DFT results

Compound; Case; Theory; Remark; pre-reactive complex energy relative to the separated reactants (free molecule and empty glass) [eV]
amorphous SiOCN with 11% H (modelled as Si40O40N18C10H14); reaction Si-O + NH3 → Si-NH2 + H-O of one molecule with one Si-O bond, at one 1.64 Å bond picked as typical, with the attacked Si bonded to 4 O, and the leaving O to 2 Si at an angle of 114° to the bond; r²SCAN+rVV10; "not checked against measurements; the glass is a bond-switching model"; -0.37